Simulation summary

Q: What does DFT-PBEsol give for MnCo₄Pt intermetallic [P2/m]?
A: The lattice parameter along the a axis is 4.379 Å, the b is 2.577 Å, the c lattice constant is 6.196 Å, the mass density is 11.54 g/cm3, the mean nearest-neighbour distance is 2.446 Å and the lattice angle β of the conventional cell is 90.87 degrees.

Task: estimate the rev-vdW-DF2 result for HfPt₂Ni intermetallic [I4/mmm].
Answer: atomic volume 15.2 Å^3/atom

Q: What does PET-OMat-S (machine-learned potential) give for Co2NiSi2 [R3m]?
A: The formation energy is -0.42 eV per atom.

Task: estimate the DFT-r2SCAN result for SnAl2GeP4 [Amm2] (Amm2 order with 100% unlike pairs).
Answer: atomic volume 21.2 Å^3/atom

Task: estimate the DFT-PBEsol result for the rubidium iron fluoride Rb₂FeF₅ [P4/mmm] (-1.5% uniaxial strain along [001]).
Answer: E_strain 1.260 meV atom⁻¹ and uniaxial tensile stress (negative in compression) -1.411 GPa

Q: What does TASK give for SiSe₂ [Ibam]?
A: The optical reflectivity at a wavelength of 589 nm is 12.59 %, the 589 nm refractive index is 2.100, the optical constant k at λ = 589 nm is 0.000, the 193 nm refractive index is 2.343 and the optical constant k at λ = 193 nm is 1.061.

Q: What does vdW-DF-C09 give for Cd₂SnGeP₂Bi₂ [C2]?
A: The formation energy is 0.13 eV per atom.

Experimentally, unstrained WO3 (P21/c) has an electron mass of 0.9 m_e (298 K, approximate value).
Task: estimate the DFT-PBEsol result for tetragonal WO3 [P4/ncc] (-1.5% uniaxial strain along [001]) (remark: doubtful: the cell's symmetry or starting geometry may have kept it from a lower structure).
Answer: electron band mass 0.24 mₑ